Calculated properties

PBEsol on HSE06 geometries run on monoclinic HfO2 (space group #14), substitutional Te impurity at the O site, charge -1, spin 1/2, on the O site with 3 Hf at a mean 2.08 Å, about C1 symmetry, nucleus: Hf with 7 O at 2.05 to 2.24 Å, 3.45 Å from the atom with the most spin finished: Voronoi atomic spin population ρ = 0.014 electrons